DFT results

Calculations on LaRh₆As₄ in P6̄m2 with r²SCAN yield a 4s-projected electron count per As site in the occupied bands of 1.5, a barycentre of the filled part of the As 4s band referenced to the Fermi energy of -12.44 eV, a 4p-projected electron count per As site in the occupied bands of 3.3 and a barycentre of the filled part of the As 4p band referenced to the Fermi energy of -5.05 eV.
With r2SCAN+rVV10, we obtain for Rb₂CaCdBr₆ in P2₁/c a 4p-projected electron count per Rb site in the occupied bands of 6.0, a barycentre of the filled part of the Rb 4p band referenced to the valence band edge E_v of -8.78 eV, a 4d-projected electron count per Cd site in the occupied bands of 10, a barycentre of the filled part of the Cd 4d band referenced to the valence band edge E_v of -6.87 eV, a 4p-projected electron count per Br site in the occupied bands of 5.7 and a barycentre of the filled part of the Br 4p band referenced to the valence band edge E_v of -0.91 eV.
With r²SCAN, we obtain for YZn₁₁Ga in C2/m a 4p-projected electron count per Ga site in the occupied bands of 3.5 and a barycentre of the filled part of the Ga 4p band referenced to the Fermi energy of -4.25 eV.
Calculations on Sr₃AgBi₃ in C2/m with r2SCAN+rVV10 yield a 4d-projected electron count per Ag site in the occupied bands of 9.9, a barycentre of the filled part of the Ag 4d band referenced to the Fermi energy of -4.89 eV, a 6s-projected electron count per Bi site in the occupied bands of 1.8, a barycentre of the filled part of the Bi 6s band referenced to the Fermi energy of -10.77 eV, a 6p-projected electron count per Bi site in the occupied bands of 4.4 and a barycentre of the filled part of the Bi 6p band referenced to the Fermi energy of -2.12 eV.
Calculations on Na₄Np₃PuS₈ in R3̄m with r²SCAN yield a 3p-projected electron count per S site in the occupied bands of 4.7 and a barycentre of the filled part of the S 3p band referenced to the valence band edge E_v of -3.44 eV.
Calculations on LaCo₃ in Pmmn with r²SCAN yield a 5d-projected electron count per La site in the occupied bands of 2.3, a barycentre of the filled part of the La 5d band referenced to the Fermi energy of -2.21 eV, a 4f-projected electron count per La site in the occupied bands of 0.2, a barycentre of the filled part of the La 4f band referenced to the Fermi energy of -1.80 eV, a 3d-projected electron count per Co site in the occupied bands of 7.7 and a barycentre of the filled part of the Co 3d band referenced to the Fermi energy of -2.61 eV.
With r2SCAN+rVV10, we obtain for C18H10Cl2O2S2 in P-1 a 3p-projected electron count per S site in the occupied bands of 3.8, a barycentre of the filled part of the S 3p band referenced to the valence band edge E_v of -3.57 eV, a 3p-projected electron count per Cl site in the occupied bands of 5.0 and a barycentre of the filled part of the Cl 3p band referenced to the valence band edge E_v of -3.88 eV.
With r²SCAN, we obtain for SrSc₄Al₅ in P4/mmm a 3d-projected electron count per Sc site in the occupied bands of 2.0, a barycentre of the filled part of the Sc 3d band referenced to the Fermi energy of -1.84 eV, a 3p-projected electron count per Al site in the occupied bands of 2.4 and a barycentre of the filled part of the Al 3p band referenced to the Fermi energy of -2.42 eV.
Calculations on KRhH2F8 in P-1 with r2SCAN+rVV10 yield a 2p-projected electron count per F site in the occupied bands of 5.5 and a barycentre of the filled part of the F 2p band referenced to the valence band edge E_v of -3.41 eV.
With r²SCAN, we obtain for Sc₃RhS₆ in R3̄ a 3d-projected electron count per Sc site in the occupied bands of 1.6, a 4d-projected electron count per Rh site in the occupied bands of 7.7, a barycentre of the filled part of the Rh 4d band referenced to the valence band edge E_v of -2.76 eV, a 3p-projected electron count per S site in the occupied bands of 4.7 and a barycentre of the filled part of the S 3p band referenced to the valence band edge E_v of -2.61 eV.
With r²SCAN, we obtain for La4NiSn8 in Pmm2 a 5d-projected electron count per La site in the occupied bands of 2.2, a barycentre of the filled part of the La 5d band referenced to the Fermi energy of -1.91 eV, a 4f-projected electron count per La site in the occupied bands of 0.1, a barycentre of the filled part of the La 4f band referenced to the Fermi energy of -1.31 eV, a 3d-projected electron count per Ni site in the occupied bands of 8.9 and a barycentre of the filled part of the Ni 3d band referenced to the Fermi energy of -1.91 eV.
Calculations on TiW in Pbcm with r²SCAN yield a 3d-projected electron count per Ti site in the occupied bands of 2.9, a barycentre of the filled part of the Ti 3d band referenced to the Fermi energy of -1.35 eV, a 5d-projected electron count per W site in the occupied bands of 5.1 and a barycentre of the filled part of the W 5d band referenced to the Fermi energy of -2.20 eV.
Calculations on Sc₅Pt₄In in P4/mmm with r²SCAN yield a 5p-projected electron count per In site in the occupied bands of 2.5 and a barycentre of the filled part of the In 5p band referenced to the Fermi energy of -2.59 eV.
With r²SCAN, we obtain for La2Rh3AgSb4 in P-4m2 a 4d-projected electron count per Ag site in the occupied bands of 9.8, a barycentre of the filled part of the Ag 4d band referenced to the Fermi energy of -5.50 eV, a 5s-projected electron count per Sb site in the occupied bands of 1.5, a barycentre of the filled part of the Sb 5s band referenced to the Fermi energy of -10.10 eV, a 5p-projected electron count per Sb site in the occupied bands of 3.4 and a barycentre of the filled part of the Sb 5p band referenced to the Fermi energy of -3.66 eV.
With r²SCAN, we obtain for BaCa₂Ge₃O₉ in P1̄ a 2p-projected electron count per O site in the occupied bands of 5.1 and a barycentre of the filled part of the O 2p band referenced to the valence band edge E_v of -2.00 eV.
With r²SCAN, we obtain for Gd3Ni6Si2 in Im-3m a 3p-projected electron count per Si site in the occupied bands of 3.1 and a barycentre of the filled part of the Si 3p band referenced to the Fermi energy of -3.67 eV.